Simulation summary

CrMnRuSn (F-43m, no. 216) by r²SCAN => on-site magnetic moment m_Cr -3.12 Bohr magnetons, on-site magnetic moment m_Mn 3.87 Bohr magnetons, on-site magnetic moment m_Ru 0.37 Bohr magnetons, on-site magnetic moment m_Sn 0.04 Bohr magnetons
C11H17CoNO7S2 (C2/c, no. 15) by r²SCAN+rVV10 => on-site magnetic moment m_N 0.04 Bohr magnetons, on-site magnetic moment m_Co 2.53 Bohr magnetons
CaLa2CoO6 (P-1, no. 2) by r²SCAN+U => on-site magnetic moment m_Co 1.01 Bohr magnetons
Ti6GaSn (Pm-3, no. 200) by r²SCAN => on-site magnetic moment m_Ti 0.77 Bohr magnetons, on-site magnetic moment m_Ga -0.06 Bohr magnetons, on-site magnetic moment m_Sn -0.04 Bohr magnetons
MnFe2Pt (I4/mmm, no. 139) by r²SCAN => on-site magnetic moment m_Mn -3.71 Bohr magnetons, on-site magnetic moment m_Fe 2.96 Bohr magnetons, on-site magnetic moment m_Pt 0.13 Bohr magnetons
CuGaCrSe4 (P4122) by r²SCAN => on-site magnetic moment m_Cu -0.13 Bohr magnetons, on-site magnetic moment m_Ga 0.03 Bohr magnetons, on-site magnetic moment m_Cr 2.83 Bohr magnetons
CrRu2Zn (P4/mmm) by r²SCAN => on-site magnetic moment m_Cr 1.58 Bohr magnetons, on-site magnetic moment m_Ru -0.36 Bohr magnetons
Np2ClF6 (Immm) by r²SCAN+U => on-site magnetic moment m_Np 3.03 Bohr magnetons